Calculated properties

We ran r2SCAN+rVV10 on a 2-atom Pd nanocluster on the CH3-capped Si(111) surface, one CH3 per top Si atom (most favorable lying-down configuration) (remark: an atom lies within the surface; the lowest form lies wholly beneath the top layer; a lower structure may have been missed; the flat form isn't level) and found that its shortest distance to a surface Si atom is 2.38 Å and its cluster–support adhesion energy, E_adh (gas-phase cluster fixed in the adsorbed geometry as reference, positive for binding) is 6.02 eV.